Calculated properties

| formula | symmetry | system | method | remark | result |
|---|---|---|---|---|---|
| orthorhombic BaMg2O3(100) surface | Immm, No. 71 | t_film = 8.9 Å | MACE-MPA-0 (machine-learned potential) | - | E_surf 1.1 J/m^2 |
| orthorhombic MgScGaSe4 | P222, No. 16 | - | PBEsol | - | static k value 10 |
| trigonal CoAl5 | P-3m1, No. 164 | - | LDA+SOC | - | DOS near EF (about ±0.2 eV) 0.486 states/eV per atom; highest spin magnetic moment among all atomic sites 0.497 Bohr magnetons; maximum magnitude of the site-projected orbital moment 0.017 Bohr magnetons |
| monoclinic AlSb(010) surface | Cm, No. 8 | t_film = 8.0 Å | WC | doubtful | DOS near EF (about ±0.2 eV) 0.177 states/eV per atom |